{"compound": "Pb4S3Se", "space_group": "Cmmm", "system": "neutral S-on-Pb antisite (next to 4 S and 2 Se), 32-atom cell", "method": "HSE06 hybrid DFT", "calculated largest gap near E_F [eV]": 0.847, "calculated energy separation between the highest filled and lowest empty states [eV]": 0.847}
{"compound": "H6 Na4 Ru1", "space_group": "R-3c", "system": "rhenium on the ruthenium site, 1 out of 4", "method": "r2SCAN meta-GGA", "remark": "doubtful: the run may have ended in a false, metastable or unconverged electronic or spin state", "calculated largest gap near E_F [eV]": 1.464, "calculated energy separation between the highest filled and lowest empty states [eV]": 0.000}